Computed values

Formula  Space group  Theory  Result
trigonal Cs3NaNp2O9  P-3m1  r2SCAN meta-GGA  calculated band gap 1.15 eV
hexagonal Sc2Ni3Ru  P6_3/mmc  r2SCAN meta-GGA  site moments (Ni) 0.16 μB; site moments (Ru) 0.11 μB
monoclinic Hf(Se2O5)(SeO4)  Cc  r2SCAN meta-GGA  hole mass (at 2° from a) 3.6 m_e; hole mass (along b) 8.9 m_e; hole mass (at 2° from the normal to the ab plane) 12 m_e
orthorhombic C7H16N2O9  P2_12_12  r2SCAN+rVV10  nearest neighbours (H–O) 0.98 Å; nearest neighbours (H–N) 1.03 Å; nearest neighbours (C–H) 1.09 Å; nearest neighbours (C–O) 1.22 Å